Calculated properties

Crystal & Space group & System & Functional & Remark & Result \\
\hline
Ca$_{3}$Ga$_{4}$Al$_{2}$ & C2/m, monoclinic & (010) face, 6.6 Å thin film & DFT-r2SCAN & - & calculated band gap 0.00 eV \\
Ta$_{6}$Ru$_{5}$Rh & C2/m, monoclinic & (100) face, 12.5 Å thin film & DFT-HSE06 & - & work function 4.55 eV \\
Li$_{2}$RuBr$_{6}$ & P$\bar{3}$1m, trigonal & - & HSE06+D3(BJ) & doubtful: it includes the strain energy of another functional's geometry & formation energy -1.16 eV per atom \\
L10 AuCu & - & (101) face, 6.6 Å thin film & WC & doubtful: it includes the strain energy of another functional's geometry & surface energy 1.48 J/m² \\
SnGe$_{4}$Si & P1, triclinic & - & optPBE-vdW & - & density of states within about 0.4 eV of the Fermi level 0.053 states/eV per atom \\
ZrPt$_{6}$Zn$_{5}$ & C2/m, monoclinic & neutral Pt monovacancy (next to 4 Pt, 7 Zn and 1 Zr), simulation box of 36 atoms & HISS & - & density of states within about 0.4 eV of the Fermi level 0.207 states/eV per atom \\
Bi$_{2}$Te$_{2}$Se & P2$_{1}$/m, monoclinic & (010) face, 6.5 Å thin film & TM & doubtful: the cell's symmetry or starting geometry may have kept it from a lower structure & electron affinity 4.38 eV \\
In6Se3S2 & C2/m & neutral Se vacancy (6-fold site), 33-atom cell, from the pure elements & optB88-vdW & doubtful: it includes the strain energy of another functional's geometry & formation energy 1.89 eV \\
Zr$_{2}$TiNi$_{9}$ & P4/mmm, tetragonal & neutral Zr monovacancy, 48-site supercell, all Δμ = 0 relative to the elemental phases & TM & doubtful: it includes the strain energy of another functional's geometry & formation energy 3.35 eV \\
BaNbRhO6 & P312 & - & DFT-PBEsol & - & lowest optical phonon at the zone centre (negative if imaginary) 61.29 cm⁻¹ \\
PtSeTe & C2/m, monoclinic & (010) face, 8.0 Å thin film & DFT-HSE06 & - & density of states within about 0.2 eV of the Fermi level 0.470 states/eV per atom \\
IrIn$_{3}$ & Pnma, orthorhombic & (100) face, 11.2 Å thin film & SG4 & doubtful: it includes the strain energy of another functional's geometry & surface energy 1.31 J/m² \\